r2SCAN+Gutzwiller gives Co₆RhPt (Fm3̄m) a mass enhancement in the Gutzwiller approximation of 1.30, a T-linear electronic heat capacity coefficient per formula unit within the Gutzwiller approximation (GA) of 53.5 mJ/(mol K²) and a single-axis root-mean-square local moment of the most magnetic atom in the Gutzwiller approximation of 1.47 Bohr magnetons.
r2SCAN+rVV10 predicts that Cs₂KEuF₆ (Fm3̄m) has a mass density of 4.49 g/cm^3, a formation energy with respect to competing phases of -3 meV per atom and an E_coh of 4.44 eV per atom.